crystal  space group  method  result
La1 Sc2 Zr1  No. 160  r2SCAN  interband imaginary permittivity ε″ at 0.5 eV 92; interband imaginary permittivity ε″ at 0.75 eV 55; interband imaginary permittivity ε″ at 1 eV 45; interband imaginary permittivity ε″ at 1.25 eV 35; interband imaginary permittivity ε″ at 1.5 eV 29; interband imaginary permittivity ε″ at 2 eV 23
Al5 Cu3 La2  No. 72  r2SCAN  mean atoms-in-molecules (AIM) basin volume for La 22.5 Å³; mean atoms-in-molecules (AIM) basin volume for Cu 23.6 Å³; mean atoms-in-molecules (AIM) basin volume for Al 15.2 Å³
LiIrB  Fddd  r2SCAN  L* value 72; CIELAB a* 0.00; CIELAB b* -2; chroma C* 2
Sc2RhAs2  P63/mmc  r2SCAN  As 4p PDOS per atom integrated over occupied states 3.9; band center ε_4p − EF of occupied As states -3.67 eV
Fe2VSe3  P21/m  r2SCAN+rVV10  NN Fe–Se separation 2.37 Å; minimum Fe–Fe interatomic distance 2.39 Å; NN V–Se separation 2.52 Å
Cu2 In2 Mg1  No. 164  r2SCAN  bulk modulus B 80 GPa
As  Pm-3m  r2SCAN  ratio of absorption cross-section to particle volume for a small sphere suspended in water at wavelengths of 400 to 700 nm 1.9 μm²/μm³; ratio of absorption cross-section to particle volume for a small sphere suspended in water at wavelengths of 700 to 1350 nm 0.75 μm²/μm³
As3 In1 Zn4  No. 166  r2SCAN  Zn-3d N(EF) per eV per Zn atom 0.003; In-5s N(EF) per eV per In atom 0.085; In-5p N(EF) per eV per In atom 0.13; As-4s N(EF) per eV per As atom 0.011; As-4p N(EF) per eV per As atom 0.10
Cl4 O2 Tl2 U1  No. 12  r2SCAN+rVV10  m* of holes at 7° from the a-axis 1.0 m_e; effective hole mass along a direction tilted 7° from the normal to the a–b plane 2.4 m_e; hole effective mass along b 3.3 m_e
Al1 Nb1 Ni14  No. 123  r2SCAN + spin-orbit coupling  Nb orbital moment for magnetization along the c axis -0.005 μB; orbital moment of Nb for a-axis magnetisation -0.004 μB
La4ON3  Cmmm  r2SCAN  O-site Vzz -0.51 ×10²¹ V/m²; oxygen electric field gradient (EFG) asymmetry parameter 0.57; size of the O NMR quadrupolar coupling CQ 0.314 MHz; highest nuclear quadrupole resonance frequency of oxygen 0.089 MHz
Cl6 Na2 Ti1 Tl1  No. 1  r2SCAN+U+rVV10  magnitude of ms(Ti) with SOC 0.84 μB; net spin moment with SOC 1.00 μB per formula unit
ZrIrPdZn  I-4m2  r2SCAN  Fermi-level density of states 0.29 per eV per atom
Ta2 V1  No. 63  r2SCAN  V-site Vzz -1.95 ×10²¹ V/m²; vanadium electric field gradient (EFG) asymmetry parameter 0.25; size of the V NMR quadrupolar coupling CQ 2.45 MHz; highest nuclear quadrupole resonance frequency of vanadium 0.522 MHz
Ir1 K1 O6 Ru1  No. 149  r2SCAN  K-site Vzz -1.43 ×10²¹ V/m²; potassium electric field gradient (EFG) asymmetry parameter 0.00; size of the K NMR quadrupolar coupling CQ 2.09 MHz; highest nuclear quadrupole resonance frequency of potassium 1.04 MHz; Ru-site Vzz 6.81 ×10²¹ V/m²; ruthenium electric field gradient (EFG) asymmetry parameter 0.00
Ge1 In2 Si1 Sr1  No. 156  r2SCAN  average interband ε₂ between 800 and 2500 nm 4.5
Ca1 Cl6 Sn1 Sr1  No. 102  r2SCAN+rVV10  V/N 31 Å^3/atom
Hf3 S8 Ti1  No. 166  r2SCAN+rVV10  conduction-band effective mass 0.76 m_e
SrHgO2  R-3m  r2SCAN  NN Hg–O separation 1.96 Å; NN Sr–O separation 2.52 Å
Ag1 Pt1 Te4  No. 10  r2SCAN+rVV10  mean atoms-in-molecules (AIM) basin volume for Ag 20.1 Å³; mean atoms-in-molecules (AIM) basin volume for Pt 20.9 Å³; mean atoms-in-molecules (AIM) basin volume for Te 28.6 Å³
Mn5 Rh1  No. 38  r2SCAN  mean atoms-in-molecules (AIM) basin volume for Mn 13.2 Å³; mean atoms-in-molecules (AIM) basin volume for Rh 19.4 Å³
CaNb2O6 (calcium metaniobate)  No. 55  r2SCAN  r²SCAN bandgap excluding SOC 3.16 eV
Co2 In1 Ti1  No. 123  r2SCAN  V/N 14 Å^3/atom
kirchhoffite (CsSi2BO6)  -  r2SCAN  shear modulus 56.0 GPa; Young's modulus of elasticity 140 GPa; lateral contraction ratio ν 0.25; density 3.56 g/cm^3; bulk modulus (K) 92.3 GPa; A^U 0.20